crystal & method & remark & result \\
\hline
a-Hf$_{21.4}$Y$_{14.3}$O$_{64.3}$ & r²SCAN & a learned potential made the glass & static dielectric constant 20.5 \\
a-Sn$_{21.4}$Al$_{14.3}$O$_{64.3}$ & r2SCAN with HSE06's shift & a learned potential made the glass & calculated Tauc gap 2.99 eV; refractive index at 633 nm 1.934 \\
a-AgGeTe (atomic ratio Ag:Ge:Te = 7:9:84) & r2SCAN+rVV10 & a learned potential made the glass & density 5.926 g/cm³; Young's modulus 22.7 GPa; mean coordination 2.82; mean bond length 2.821 Å; formation energy 0.0909 eV/atom \\
a-Ti$_{27.4}$Hf$_{3.7}$Bi$_{2.7}$O$_{66.2}$ & r2SCAN with HSE06's shift & a learned potential made the glass & calculated Tauc gap 3.94 eV; refractive index at 633 nm 2.408 \\
a-Si$_{20.5}$Y$_{13.6}$Al$_{1.8}$O$_{64.1}$ & r2SCAN with HSE06's shift & a learned potential made the glass & calculated Tauc gap 6.39 eV; refractive index at 633 nm 1.701 \\
a-Nb$_{11}$Ti$_{2.2}$Te$_{18.3}$O$_{68.5}$ & r2SCAN with HSE06's shift & a learned potential made the glass & calculated Tauc gap 3.59 eV; refractive index at 633 nm 2.217 \\
a-Si$_{23.1}$Zn$_{15.4}$O$_{61.5}$ & r2SCAN with HSE06's shift & a learned potential made the glass & refractive index at 633 nm 1.594 \\
a-AsSe (atomic ratio As:Se = 48:52) & r2SCAN+D3 & a learned potential made the glass & formation energy -0.0143 eV/atom \\